Calculated properties

PBEsol run on MnFe (space group P4/mmm) (remark: doubtful) finished: alloy formation energy referenced to the Fm-3m phases of iron and manganese = -33.45 meV atom⁻¹